We ran r²SCAN+rVV10 on the band of the antisymmetric Al-O stretch of O bonded to three Al (one mode per cell) at the reacting site after the step O-SiMe3* + AlMe3 → O-AlMe2* + SiMe4 (earlier: SiMe3(NMe2) binds at O-H and loses NMe2 as HNMe2) on OH-terminated α-Al₂O₃(0001) with 15.3 bridging OH nm⁻² (1.4 nm² cell) (remark: the product may have lower forms) and found that its mean length of the stretching bonds is 1.787 Å and its Cartesian force constant between the bond's two atoms (along the bond) is 12.8 eV/Å².
We ran GGA-PBEsol on the band of the Rh-O stretch of O bonded to C and Rh (one mode per cell) at the reacting site after the step CoCp(CO)2 → Co(C5H5)(CO)* + CO* on clean Rh(111) surface (1.0 nm² cell) (remark: the product may have lower forms) and found that its mean length of the stretching bonds is 2.152 Å.
We ran r²SCAN+rVV10 on the band of the antisymmetric Al-C stretch of CH2 bonded to Al and C (mixed with the bend of OH bonded to Al and Hf; one mode per cell) at the reacting site after the step O-H* + AlEt3 → O-AlEt2* + C2H6 on hydroxylated monoclinic HfO2(-111), with 2.3 terminal OH and 2.3 bridging OH per nm² (1.3 nm² cell) (remark: the product may have lower forms) and found that its mean length of the stretching bonds is 1.985 Å, its Cartesian force constant between the bond's two atoms (along the bond) is 10.6 eV/Å² and its share of the named motion in the band is 44 %.
When the band of the O-H stretch of weakly hydrogen-bonded OH bonded to Si (the higher in wavenumber of 2 such; 2 modes per cell) at the reacting site before the step O-H* + SiMe2(NMe2)2 → O-SiMe(NMe2)2* + CH4 on (101)-oriented alpha-cristobalite SiO₂ with 4.9 Q3 Si-OH surface sites per nm² (1.6 nm² cell) is calculated with rev-vdW-DF2, the mean length of the stretching bonds is 0.976 Å.
We ran GGA-PBEsol on the band of the Ir-F stretch of F bonded to Ir (one mode per cell) at the reacting site before the step F* + SiF3* → SiF4 (earlier: SiF4 dissociates at its bond to F) on clean Ir(111) surface (1.0 nm² cell) and found that its mean length of the stretching bonds is 1.946 Å.
We ran r²SCAN+rVV10 on the band of the C-H stretch of CH2 bonded to C and N (the lower in wavenumber of 2 such; one mode per cell) at the reacting site after the step Hf(NEtMe)4 → Hf(NEtMe)3* + NEtMe* on bare Ge(100), with buckled dimers (p(2×2)) (1.3 nm² cell) (remark: the product may have lower forms) and found that its mean length of the stretching bonds is 1.104 Å and its Cartesian force constant between the bond's two atoms (along the bond) is 26.4 eV/Å².
We ran rev-vdW-DF2 on the band of the N-H stretch of hydrogen-bonded NH2 bonded to Si (the higher in wavenumber of 2 such; one mode per cell) at the reacting site after the step N-Hf(NH2)(NMe2)2* + NH3 → N-Hf(NH2)2(NMe2)* + HNMe2 (earlier: Hf(NMe2)4 binds at N-H and loses NMe2 as HNMe2, then NH3 replaces the grafted group's NMe2 with NH2, releasing HNMe2) on β-Si₃N₄(0001) surface terminated with 6.0 NH₂ and 6.0 NH per nm² (1.5 nm² cell) (remark: the product may have lower forms) and found that its mean length of the stretching bonds is 1.021 Å.
When the band of the antisymmetric N-C stretch of CH3 bonded to N (mixed with the rock of CH3 bonded to N; one mode per cell) at the reacting site after the step Si-H* + Mo(NtBu)2(NMe2)2 → Si-Mo(NtBu)2(NMe2)* + HNMe2 on Si(100)-(2×1), with one H on each dimer atom (1.2 nm² cell) is calculated with GGA-PBEsol (remark: the product may have lower forms), the mean length of the stretching bonds is 1.450 Å.
When the band of the Ru-O stretch of O bonded to Mo and Ru (one mode per cell) at the reacting site after the step MoO2Cl* → MoO2* + Cl* (earlier: MoO2Cl2 dissociates at its bond to Cl) on clean Ru(0001) surface (1.0 nm² cell) is calculated with GGA-PBEsol (remark: the product may have lower forms), the mean length of the stretching bonds is 2.049 Å.
We ran GGA-PBEsol on the band of the Ga-O stretch of OH bonded to Ga (the lower in wavenumber of 2 such; one mode per cell) at the reacting site after the step O-H* + O-AlMe2* → (O)2AlMe* + CH4 (earlier: AlMe3 monomer binds at O-H and loses Me as CH4) on amorphous InGaZnO4 with 6.9 OH per nm² (1.2 nm² cell) (remark: one small patch, and a learned potential made the glass; another conformer than in r2SCAN+rVV10; the product may have lower forms) and found that its mean length of the stretching bonds is 1.826 Å.
We ran GGA-PBEsol on the band of the symmetric Si-C stretch of CH3 bonded to Mo and Si (one mode per cell) at the reacting site after the step SiMe3(NMe2) → SiMe3* + NMe2* on clean Mo(110) surface (1.1 nm² cell) (remark: the product may have lower forms) and found that its mean length of the stretching bonds is 1.923 Å.
When the band of the Ga-N stretch of NH2 bonded to Ga (2 modes per cell) at the reacting site before the step N-H* + SiMe3(NMe2) → N-SiMe3* + HNMe2 on GaN(10-10) with all Ga on-top sites singly occupied by NH₂ and all N on-top sites by H (1.0 nm² cell) is calculated with GGA-PBEsol, the mean length of the stretching bonds is 1.894 Å.